Simulation summary

[optPBE-vdW] MgLaAl2 in P4/mmm: K_0 = 51 GPa
[SCAN+rVV10] Th2NAsO in P3m1, +1.5% biaxial strain parallel to (0001): strain energy = 6.473 meV per atom, mean in-plane stress σ_∥ (positive = tensile) = 3.520 GPa
[hybrid DFT (HSE06)] TiZr2N in Immm: K_0 = 158 GPa
[DFT (LDA)] sodium nitrite in Imm2: ΔE_f = -1.14 eV/atom [experiment: formation enthalpy -86.6 kcal/mol (298 K)]
[hybrid DFT (HSE06)] Be2Sn2PAs3 in C2, +3% biaxial strain parallel to (001), zero out-of-plane strain: theoretical band gap E_g = 1.35 eV
[DFT (PBEsol)] alpha-boron in R-3m, at a pressure of 10 GPa: K_0 = 256 GPa [experiment: B (β-rhombohedral (B106), R-3m) at ambient pressure: bulk modulus 184 GPa]
[PET-OMat-S (machine-learned potential)] VRuSi in I4mm: elastic stiffness constant C44 = 88.83 GPa, Poisson's ratio ν_H in the Hill approximation = 0.322, polycrystalline longitudinal sound velocity = 6.477 km/s, polycrystalline transverse sound velocity = 3.316 km/s, θ_D from elastic constants = 471.2 K
[DFT (PBEsol)] InAlPAs in R3m, at 2 GPa: volume per atom = 23.4 Å³ per atom